DFT results

When a substrate-free ZrO<sub>2</sub> film 2 cation layers thick, cut parallel to the (110) plane of the tetragonal P42/nmc crystal (planes indexed in a 3.6 Å × 3.6 Å × 5.2 Å cell, no surface passivation, after symmetry-constrained in-plane cell relaxation, using pre-relaxation areas) is calculated with r2SCAN+rVV10 (remark: not checked against measurements; the film left that phase as it relaxed, and what it became depends on the search), the surface excess energy per unit area relative to the parent crystal, averaged over both sides is 2.383 J/m², the excess energy over the monoclinic bulk crystal (space group P21/c) is 2028.4 meV per cation and the magnitude of the vacuum-level offset between the two faces is 0.00 eV. We ran HSE06 on r2SCAN+rVV10 geometries on a substrate-free Hf<sub>0.5</sub>Zr<sub>0.5</sub>O<sub>2</sub> film 8 cation layers thick, cut parallel to the (100) plane of the tetragonal P42/nmc crystal (pristine surface, alternating planes of hafnium and zirconium, indexed using lattice parameters 3.6, 3.6 and 5.2 Å) (remark: not checked against measurements; the film left that phase as it relaxed, and what it became depends on the search) and found that its surface excess energy per unit area relative to the parent crystal, averaged over both sides is 1.164 J/m², its excess energy over the monoclinic bulk crystal (space group P21/c) is 461.3 meV per cation and its magnitude of the vacuum-level offset between the two faces is 0.00 eV. We ran PBEsol on r2SCAN+rVV10 geometries on a free-standing HfO<sub>2</sub> slab (parent phase: polar orthorhombic Pca21, orientation: (001), cation layers: 6) (1 HCl added per 26 Å² cell on each of the two surfaces, polar c axis, (+) and (−) faces those of the as-cut slab) (remark: not checked against measurements; the film left that phase as it relaxed, and what it became depends on the search) and found that its slab energy in excess of the bulk crystal and free HCl at 0 K, divided by the total area of both surfaces is 0.298 J/m² and its energy with respect to the bulk monoclinic (P21/c) phase and isolated HCl at 0 K is 141.3 meV per cation.